DFT results

bare Cu(111) slab, surface Cu atom (bonded to 9 Cu, and to Cl and Si of the adsorbate; 0.1 Å above the adsorbate-free surface's top heavy atom) beside reacted SiMe2Cl2 (split into C2H6ClSi (on Cu) and Cl (on Cu)), adsorbate coverage of 1.14 per nm² | r²SCAN ΔSCF on r²SCAN+rVV10 geometries (remark: its lab check passed, but had no case like this; other products may be lower) | Fermi-referenced Cu 2p3/2 XPS binding energy calibrated to a single measured peak 932.67 eV | EB(Cu 2p3/2) − EB(substrate Cu 2p3/2) -0.14 eV | Cu 2p3/2 BE shift from the substrate line (initial-state part only) -0.16 eV | final-state relaxation term in BE(Cu 2p3/2) − BE(substrate Cu 2p3/2) 0.02 eV